Simulation summary

formula; functional; shortest bond from adsorbate C to surface Pt [Å]; longest C-C bond length within the adsorbate [Å]; longest C-H bond length within the adsorbate [Å]
CH3CHCHC adsorbed on Pt(111); rev-vdW-DF2; 1.97; 1.51; 1.11